| Formula | Symmetry | experiment | Functional | Result |
|---|---|---|---|---|
| AgBiI | P3̄m1, #164 | - | optB86b-vdW | volumetric mass density 6.64 g/cm^3; E_hull (compound itself excluded from the hull) 155 meV per atom; electronic density of states at the Fermi level N(E_F) 0.03 per eV per atom |
| Ta₂VN₅ | Pm, #6 | - | r²SCAN | volumetric mass density 9.31 g/cm^3; E_hull (compound itself excluded from the hull) 123 meV per atom; cohesive energy (E_coh) 6.63 eV atom⁻¹; electronic density of states at the Fermi level N(E_F) 0.25 per eV per atom |
| K2TlBi2F10 | P4/mbm | - | r²SCAN | volumetric mass density 5.96 g/cm^3; E_hull (compound itself excluded from the hull) 34 meV per atom; cohesive energy (E_coh) 3.75 eV atom⁻¹ |
| Ca2Fe2TaN5 | P1 | - | r²SCAN | volumetric mass density 6.22 g/cm^3; E_hull (compound itself excluded from the hull) 19 meV per atom; cohesive energy (E_coh) 5.47 eV atom⁻¹ |
| BaCuNbS₄ | I4̄, #82 | - | r²SCAN | volumetric mass density 4.09 g/cm^3; E_hull (compound itself excluded from the hull) -3 meV per atom; cohesive energy (E_coh) 4.83 eV atom⁻¹ |
| Mn₂FeRuO₆ | Ibca, #73 | - | r2SCAN+U | volumetric mass density 5.56 g/cm^3; E_hull (compound itself excluded from the hull) 50 meV per atom; electronic density of states at the Fermi level N(E_F) 0.20 per eV per atom |
| SrRu₂O₄ | Pnma, #62 | - | r²SCAN | volumetric mass density 7.28 g/cm^3; E_hull (compound itself excluded from the hull) 133 meV per atom; cohesive energy (E_coh) 5.27 eV atom⁻¹ |
| CrVO4-type GaPO4 | Cmcm | GaPO4 (trigonal, P3121): density 3.567 g/cm³ | r²SCAN | volumetric mass density 4.43 g/cm^3; E_hull (compound itself excluded from the hull) 29 meV per atom; cohesive energy (E_coh) 5.21 eV atom⁻¹ |
| Mn₂Fe₃F₁₃ | Cmmm, #65 | - | r2SCAN+U | volumetric mass density 3.61 g/cm^3; E_hull (compound itself excluded from the hull) 24 meV per atom |
| TaNi4CuZn4 | R-3m | - | r²SCAN | volumetric mass density 10.00 g/cm^3; E_hull (compound itself excluded from the hull) 30 meV per atom; cohesive energy (E_coh) 3.85 eV atom⁻¹; electronic density of states at the Fermi level N(E_F) 0.57 per eV per atom |
| LaRuSiO₅ | P2₁/c, #14 | - | r²SCAN | volumetric mass density 5.65 g/cm^3; E_hull (compound itself excluded from the hull) 164 meV per atom; cohesive energy (E_coh) 6.21 eV atom⁻¹ |
| Cu₃GaO₆ | R3, #146 | - | r²SCAN | volumetric mass density 6.24 g/cm^3; E_hull (compound itself excluded from the hull) 74 meV per atom; cohesive energy (E_coh) 4.07 eV atom⁻¹ |
| Sr2TmRuO6 | P21/c | - | r²SCAN | volumetric mass density 6.71 g/cm^3; E_hull (compound itself excluded from the hull) -41 meV per atom |
| Fe₃O₄ | P4₁, #76 | Fe3O4 (Fd-3m): density 5.2 g/cm³ (293 K) | r2SCAN+U | volumetric mass density 5.11 g/cm^3; E_hull (compound itself excluded from the hull) -33 meV per atom |
| Cs6CdBr6Cl2 | Fm-3m | - | r2SCAN+rVV10 | volumetric mass density 3.53 g/cm^3; E_hull (compound itself excluded from the hull) 77 meV per atom; cohesive energy (E_coh) 3.05 eV atom⁻¹ |
| Y₂MgO₄ | Pbam, #55 | - | r²SCAN | volumetric mass density 5.13 g/cm^3; E_hull (compound itself excluded from the hull) 140 meV per atom; cohesive energy (E_coh) 6.52 eV atom⁻¹ |